Computed values

Task: estimate the r²SCAN result for the N_i–N_C center in 4H-silicon carbide (P63mc) (C_k site, net magnetic moment 0 μB when the charge is +2 and 1 μB when it is +1) (remark: the pair isn't bound at some charges; such energies were too low in their lab check).
Answer: vertical emission energy if radiative (electron capture at charge +2) 2.09 eV and vertical photoionization energy (hole release from charge +2) 0.52 eV